Calculated properties

rev-vdW-DF2 predicts that Ru(CH3C(CH2)CH3)Cl3* on Al–Ru-terminated RuAl(110) has an intramolecular C–H bond length of the adsorbed species of 1.16 angstrom, a r_max(C–C), adsorbate-internal bonds of 1.52 angstrom and a max. Ru-Cl bond length (adsorbate) of 2.40 angstrom.